crystal & symmetry & functional & atomic volume [Å3/atom] \\
\hline
rhombohedral ordered Sc0.6Al0.4N & R-3m, #166 & DFT-PBE & 10.3 \\